DFT results

the [La(H$_{2}$O)$_{9}$]³⁺ complex in water (tricapped trigonal prismatic, singlet) was studied in B3LYP-D4/C-PCM with no outer waters, where its shortest La–O(water) distance equals 2.641 Å and its longest La–water bond distance equals 2.664 Å.